DFT results

a-GaZnO (Ga:Zn = 1:2), O atom (bonded to 1 Ga and 3 Zn; 2.89 Å from the defect) at an O vacancy holding two H (charge +2; as one H on metal and a hydroxyl; the missing O was bonded to 4 Zn; nearest metals Zn at 1.8 Å, Zn at 1.9 Å, Zn at 2.1 Å, Zn at 2.4 Å and Zn at 3.4 Å) / LAK on r²SCAN geometries (remark: such values missed their lab check; a learned potential made the glass) / C_Q (e²qQ/h) of ¹⁷O 3.48 MHz
a-GaZnO (Ga:Zn = 1:1), O atom (neighbours Ga at 1.81 Å (which has 4 O), Zn at 1.89 Å (4 O), Zn at 1.95 Å (4 O); 2.65 Å from the defect) at interstitial H (charge -1; as H on metal; nearest metals Zn at 1.6 Å, Zn at 1.7 Å, Ga at 2.8 Å, Ga at 3.3 Å and Zn at 3.4 Å) / r²SCAN (remark: such values missed their lab check; a learned potential made the glass; usually not the lowest form at this charge; includes a lasting rearrangement of the glass) / C_Q (e²qQ/h) of ¹⁷O 4.79 MHz / electric-field-gradient (EFG) asymmetry η 0.36
amorphous phase of In-Ga-Zn-O with 1:4:1 cation stoichiometry, O atom (bonded to 1 In and 2 Ga; 2.26 Å from the defect) at an O vacancy with one H 3.1 Å away (charge -1; as H on metal; the missing O was bonded to 3 Ga; the metals nearest to the vacant site are Ga at 1.6 Å, Ga at 2.3 Å, Ga at 2.6 Å, Ga at 3.0 Å and Zn at 3.2 Å) / HSE06 on r²SCAN geometries (remark: such values missed their lab check; a learned potential made the glass; it may ionize in a larger cell; metals trap two of the electrons, and in HSE06 such forms are almost never as stable as charge +1; includes a lasting rearrangement of the glass) / C_Q (e²qQ/h) of ¹⁷O 5.31 MHz
a-InGaO (In:Ga = 1:2), O atom (bonded to 2 In and 2 Ga; 2.91 Å from the defect) at an O vacancy (charge +2; the missing O was bonded to 3 Ga; nearest metals Ga at 2.2 Å, Ga at 2.6 Å, Ga at 2.6 Å, Ga at 3.1 Å and Ga at 3.2 Å) / LAK on r²SCAN geometries (remark: such values missed their lab check; a learned potential made the glass; includes a lasting rearrangement of the glass) / C_Q (e²qQ/h) of ¹⁷O -1.42 MHz
a-InGaO (In:Ga = 2:1), O atom (bonded to 2 In and 1 Ga at 1.87 to 2.14 Å) (the higher in coupling of 2 such), undefected host, quenched structure no. 8 / r²SCAN (remark: such values missed their lab check; a learned potential made the glass) / C_Q (e²qQ/h) of ¹⁷O 3.92 MHz / electric-field-gradient (EFG) asymmetry η 0.63
a-GaZnO (Ga:Zn = 1:5), O atom (bonded to 2 Ga and 1 Zn; 3.64 Å from the defect) at an O vacancy with one H 2.3 Å away (charge -1; as H on metal; the missing O was bonded to 2 Ga and 1 Zn; the metals nearest to the vacant site are Ga at 1.6 Å, Ga at 1.8 Å, Zn at 2.5 Å, Zn at 2.9 Å and Zn at 3.3 Å) / HSE06 on r²SCAN geometries (remark: such values missed their lab check; a learned potential made the glass; metals trap two of the electrons, and in HSE06 such forms are almost never as stable as charge +1) / C_Q (e²qQ/h) of ¹⁷O 5.29 MHz
a-InZnO (In:Zn = 1:3), O atom (bonded to 1 In and 3 Zn; 3.21 Å from the defect) at interstitial H (charge -1; as H on metal; nearest metals In at 1.8 Å, Zn at 2.5 Å, Zn at 2.6 Å, Zn at 2.7 Å and Zn at 3.2 Å) / r²SCAN (remark: such values missed their lab check; a learned potential made the glass; usually not the lowest form at this charge) / C_Q (e²qQ/h) of ¹⁷O -2.43 MHz / electric-field-gradient (EFG) asymmetry η 0.62
amorphous In-Ga-Zn oxide (In:Ga:Zn = 1:2:1), O atom (bonded to 2 Ga and 1 Zn; 3.32 Å from the defect) at interstitial H (charge +1; as a hydroxyl; nearest metals Ga at 2.5 Å, Zn at 2.5 Å, Zn at 2.6 Å, In at 2.8 Å and Ga at 3.0 Å) / HSE06 on r²SCAN geometries (remark: such values missed their lab check; a learned potential made the glass) / C_Q (e²qQ/h) of ¹⁷O 5.05 MHz